Simulation summary

* dissociation of aqueous [HfF3(OH)(H2O)2] into H⁺ and [HfF3(OH)2(H2O)]⁻: ωB97M-V/SMD//B3LYP-D4 with 12 explicit outer waters plus a DLPNO-CCSD(T) correction found without them (remark: the same calculation in ωB97M-V/SMD missed its lab check; the method's mean absolute error on like measurements is 1.9 log units) negative base-10 logarithm of the acid dissociation constant at 25 °C 7.6
* dissociation of aqueous [Sn(OH)2(H2O)] into H⁺ and [Sn(OH)3]⁻: ωB97M-V/SMD//B3LYP-D4 with 12 explicit outer waters plus a DLPNO-CCSD(T) correction found without them (remark: the same calculation in ωB97M-V/SMD missed its lab check; the method's mean absolute error on like measurements is 1.9 log units) negative base-10 logarithm of the acid dissociation constant at 25 °C 7.2
* the aqueous equilibrium [VOF2(HF)(H2O)2]⁺ ⇌ [VOF3(H2O)2] + H⁺: ωB97M-V/C-PCM//B3LYP-D4 with no outer waters and a literature proton hydration energy (remark: the same calculation in ωB97M-V/SMD missed its lab check) negative base-10 logarithm of the acid dissociation constant at 25 °C -24.6
* dissociation of aqueous [SnCl2(H2O)2] into [SnCl2(OH)]⁻, H⁺ and H2O: ωB97M-V/C-PCM//B3LYP-D4 with no outer waters and a literature proton hydration energy (remark: the same calculation in ωB97M-V/SMD missed its lab check) negative base-10 logarithm of the acid dissociation constant at 25 °C 1.0
* dissociation of aqueous [Cr(OH)3(H2O)3] into H⁺ and [Cr(OH)4(H2O)2]⁻: PBE0-D3(BJ)/SMD//B3LYP-D4 with no outer waters and a literature proton hydration energy (remark: the same calculation in ωB97M-V/SMD missed its lab check; the method's mean absolute error on like measurements is 4.1 log units) negative base-10 logarithm of the acid dissociation constant at 25 °C 13.0
* dissociation of aqueous [CrCl3(H2O)3] into H⁺ and [CrCl3(OH)(H2O)2]⁻: ωB97M-V/SMD//B3LYP-D4 with no outer waters and a literature proton hydration energy (remark: this method missed its lab check; the method's mean absolute error on like measurements is 4.1 log units) negative base-10 logarithm of the acid dissociation constant at 25 °C 5.0, standard reaction Gibbs energy at 25 °C 28.5 kJ/mol
* aqueous equilibrium [Bi(H2O)8]³⁺ ⇌ [Bi(OH)(H2O)5]²⁺ + 2 H2O + H⁺: LC-ωPBE-D3(BJ)/SMD//B3LYP-D4 with no outer waters and a literature proton hydration energy (remark: the same calculation in ωB97M-V/SMD missed its lab check; the method's mean absolute error on like measurements is 4.1 log units) negative base-10 logarithm of the acid dissociation constant at 25 °C -2.1
* aqueous-phase deprotonation [Ce(C5H7O2)(H2O)7]²⁺ → [Ce(C5H7O2)(OH)(H2O)5]⁺ + H⁺ + H2O, ligand, in any protonation state: acetylacetonate: LC-ωPBE-D3(BJ)/SMD//B3LYP-D4 with no outer waters and a literature proton hydration energy (remark: the same calculation in ωB97M-V/SMD missed its lab check; the method's mean absolute error on like measurements is 4.1 log units) negative base-10 logarithm of the acid dissociation constant at 25 °C 12.4
* proton dissociation step [RuO(H2O)5]^2+ <=> [Ru(OH)3(H2O)3]^+ + H^+ in water: PBE0-D3(BJ)/SMD//B3LYP-D4 with 12 explicit outer waters (remark: the same calculation in ωB97M-V/SMD missed its lab check; the method's mean absolute error on like measurements is 2.2 log units) negative base-10 logarithm of the acid dissociation constant at 25 °C -0.6
* solution equilibrium C6H6O2 ⇄ C6H5O2⁻ + H⁺ (solvent: water), ligand, in any protonation state: catecholate: PBE0-D3(BJ)/SMD//B3LYP-D4 with no outer waters and a literature proton hydration energy (remark: the same calculation in ωB97M-V/SMD missed its lab check; the method's mean absolute error on like measurements is 3.8 log units) negative base-10 logarithm of the acid dissociation constant at 25 °C 13.4
* the aqueous equilibrium [Ga(NH3)3(H2O)3]³⁺ ⇌ [Ga(NH3)3(OH)(H2O)2]²⁺ + H⁺: r2SCAN-D4/SMD//B3LYP-D4 with no outer waters and a literature proton hydration energy (remark: the same calculation in ωB97M-V/SMD missed its lab check; the method's mean absolute error on like measurements is 4.0 log units) negative base-10 logarithm of the acid dissociation constant at 25 °C -0.7
* equilibrium C4H3O4⁻(aq) ⇌ C4H2O4²⁻(aq) + H⁺(aq), ligand, in any protonation state: maleate: LC-ωPBE-D3(BJ)/SMD//B3LYP-D4 with no outer waters and a literature proton hydration energy (remark: the same calculation in ωB97M-V/SMD missed its lab check; the method's mean absolute error on like measurements is 3.8 log units) negative base-10 logarithm of the acid dissociation constant at 25 °C 9.0
* the aqueous equilibrium [Co(NH3)(H2O)5]³⁺ ⇌ [Co(NH3)(OH)(H2O)4]²⁺ + H⁺: ωB97M-V/SMD//B3LYP-D4 with 12 explicit outer waters (remark: this method missed its lab check; the method's mean absolute error on like measurements is 1.6 log units) negative base-10 logarithm of the acid dissociation constant at 25 °C 3.0, standard reaction Gibbs energy at 25 °C 17.3 kJ/mol
* aqueous ionization of [Cu(C2HO4)(H2O)5]⁺ to [Cu(C2O4)(H2O)4] and H⁺ accompanied by H2O loss, ligand, in any protonation state: oxalate: ωB97M-V/SMD//B3LYP-D4 with 12 explicit outer waters (remark: this method missed its lab check; the method's mean absolute error on like measurements is 1.6 log units) negative base-10 logarithm of the acid dissociation constant at 25 °C -4.2, standard reaction Gibbs energy at 25 °C -24.2 kJ/mol
* the aqueous equilibrium [GaCl2(H2O)4]⁺ ⇌ [GaCl2(OH)(H2O)2] + H2O + H⁺: r2SCAN-D4/SMD//B3LYP-D4 with no outer waters and a literature proton hydration energy (remark: the same calculation in ωB97M-V/SMD missed its lab check; the method's mean absolute error on like measurements is 4.0 log units) negative base-10 logarithm of the acid dissociation constant at 25 °C 0.0
* proton dissociation step [Ru(HSO4)(H2O)5]^2+ <=> [Ru(SO4)(H2O)5]^+ + H^+ in water, ligand, in any protonation state: sulfate: ωB97M-V/C-PCM//B3LYP-D4 with no outer waters and a literature proton hydration energy (remark: the same calculation in ωB97M-V/SMD missed its lab check) negative base-10 logarithm of the acid dissociation constant at 25 °C -15.8
* aqueous reaction of [SbF(OH)3]⁻ with H2O to give [SbF(OH)4]²⁻ and H⁺: PBE0-D3(BJ)/SMD//B3LYP-D4 with no outer waters and a literature proton hydration energy (remark: the same calculation in ωB97M-V/SMD missed its lab check; the method's mean absolute error on like measurements is 4.1 log units) negative base-10 logarithm of the acid dissociation constant at 25 °C 26.6
* the aqueous equilibrium [WO2F(OH)(H2O)2] ⇌ [WO2F(OH)2(H2O)]⁻ + H⁺: r2SCAN-D4/SMD//B3LYP-D4 with no outer waters and a literature proton hydration energy (remark: the same calculation in ωB97M-V/SMD missed its lab check; the method's mean absolute error on like measurements is 4.0 log units) negative base-10 logarithm of the acid dissociation constant at 25 °C 2.4
* dissociation of aqueous [Ga(C2H6O7P2)(OH)(H2O)3] into [Ga(C2H5O7P2)(OH)(H2O)2]⁻, H⁺ and H2O, ligand, in any protonation state: 1-hydroxyethane-1,1-diphosphonate: LC-ωPBE-D3(BJ)/SMD//B3LYP-D4 with no outer waters and a literature proton hydration energy (remark: the same calculation in ωB97M-V/SMD missed its lab check; the method's mean absolute error on like measurements is 4.1 log units) negative base-10 logarithm of the acid dissociation constant at 25 °C 1.8
* solution-phase equilibrium [Ti(OH)3(H2O)3]⁺ ⇄ [Ti(OH)4(H2O)2] + H⁺ (solvent: water): PBE0-D3(BJ)/SMD//B3LYP-D4 with no outer waters and a literature proton hydration energy (remark: the same calculation in ωB97M-V/SMD missed its lab check; the method's mean absolute error on like measurements is 4.1 log units) negative base-10 logarithm of the acid dissociation constant at 25 °C 5.0
* aqueous ionization of [Al(C2H6O7P2)(H2O)5]⁺ to [Al(C2H5O7P2)(H2O)4] and H⁺ accompanied by H2O loss, ligand, in any protonation state: 1-hydroxyethane-1,1-diphosphonate: ωB97M-V/SMD//B3LYP-D4 with 12 explicit outer waters (remark: this method missed its lab check; the method's mean absolute error on like measurements is 1.6 log units) negative base-10 logarithm of the acid dissociation constant at 25 °C 1.1, standard reaction Gibbs energy at 25 °C 6.4 kJ/mol
* solution-phase equilibrium [Ni(HO2)(H2O)5]⁺ ⇄ [Ni(HO2)(OH)(H2O)4] + H⁺ (solvent: water), ligand, in any protonation state: peroxide: ωB97M-V/SMD//B3LYP-D4 with 12 explicit outer waters (remark: this method missed its lab check; the method's mean absolute error on like measurements is 1.6 log units) negative base-10 logarithm of the acid dissociation constant at 25 °C 8.5, standard reaction Gibbs energy at 25 °C 48.4 kJ/mol
* dissociation of aqueous [Sb(H2PO4)(OH)2(H2O)2] into [Sb(HPO4)(OH)2(H2O)]⁻, H⁺ and H2O, ligand, in any protonation state: phosphate: ωB97M-V/SMD//B3LYP-D4 with 12 explicit outer waters (remark: this method missed its lab check; the method's mean absolute error on like measurements is 1.6 log units) negative base-10 logarithm of the acid dissociation constant at 25 °C 0.7, standard reaction Gibbs energy at 25 °C 4.1 kJ/mol
* dissociation of aqueous [MoO2(H2PO4)(OH)(H2O)2] into H⁺ and [MoO2(HPO4)(OH)(H2O)2]⁻, ligand, in any protonation state: phosphate: DLPNO-CCSD(T)/CBS//B3LYP-D4 plus ωB97M-V/SMD solvation with no outer waters and a literature proton hydration energy (remark: the same calculation in ωB97M-V/SMD missed its lab check; the method's mean absolute error on like measurements is 4.4 log units) negative base-10 logarithm of the acid dissociation constant at 25 °C 1.4